Simulation summary

Formula & Symmetry & Functional & ωLO,max [1/cm] \\
\hline
RbBS3 & P21/c, No. 14 & r²SCAN & 751 \\